Calculations on tetragonal Pd₂PtCu₅ (space group I4/mmm, no. 139) with r2SCAN yield a Fermi-level DOS including spin-orbit effects of 0.35 per eV per atom.